DFT results

Si(111):H with one H on every atop site, band of the antisymmetric deformation of CH3 bonded to N (mixed with the umbrella of CH3 bonded to N; the lower in wavenumber of 2 such; 3 modes per cell) at the reacting site after the step Si-H* + Hf(NEtMe)4 → Si-Hf(NEtMe)3* + HNEtMe, 1.2 nm² per periodic cell by rev-vdW-DF2 (remark: not checked against measurements; the product may have lower forms) => infrared band strength per cell for out-of-plane polarisation 4.3 km/mol
α-cristobalite SiO2(101) with 4.9 single silanols per nm², band of the O-H stretch of OH bonded to Si (one mode per cell) at the reacting site after the step O-H* + Mo(NtBu)2(NMe2)2 → O-Mo(NtBu)2(NMe2)* + HNMe2, 1.6 nm² cell by PBEsol (remark: not checked against measurements; the product may have lower forms; rough, from few k-points) => in-plane infrared intensity Ix + Iy per cell 330 km/mol